Computed values

crystal & space group & functional & remark & result \\
\hline
Ge2Nb2N5 & P63/mmc & DFT (r2SCAN) & the magnetic order is undecided & magnetic moment per atom 0.09 μB per atom \\
GaN3 & I4/mcm & r2SCAN with independent particles and HSE06's gap, at long wavelengths & - & independent-particle birefringence Δn in the long-wavelength limit 0.362; zero-frequency IPA refractive index n(0) 2.42 \\